First-principles data

When CoSc$_{2}$Si in Amm2 is calculated with r2SCAN, the magnetization M is 0.00 μ_B/atom. We ran r2SCAN on V2Pd8Ag in C2/m and found that its magnetization M is 0.33 μ_B/atom. We ran r2SCAN on Co$_{3}$LaP$_{2}$ in Pmmn and found that its magnetization M is 0.23 μ_B/atom. When Co2O3 in R-3 is calculated with r²SCAN+U, the magnetization M is 0.00 μ_B/atom.